{"formula": "rutile germanium(IV) oxide", "case": "Si(Ge)–Si(Ge)", "xc": "HSE06", "remark": "shallow levels aren't counted", "only stable charge state [e]": 0}
{"formula": "BaMoO4", "sg": "I41/amd", "case": "(100) surface, ending in O over BaMoO2", "xc": "r2SCAN", "E − E_VBM of occupied surface states [eV]": 0.27, "scalar surface stress ½ Tr f (positive if tensile) [N/m]": 0.4}